Computed values

hcp Ag, (0001) surface, 14.5 Å film / WC / work function φ: 4.53 eV [experimental value: Ag (Fm-3m): work function = 4.7 eV (clean surface)]
Cd$_{2}$AlIn$_{3}$O$_{8}$ (R$\bar{3}$m) / MACE-MPA-0 (machine-learned potential) / speed of sound (shear waves, polycrystal): 2.785 km s⁻¹ / Debye temperature Θ$_{D}$ from the average sound velocity: 390.9 K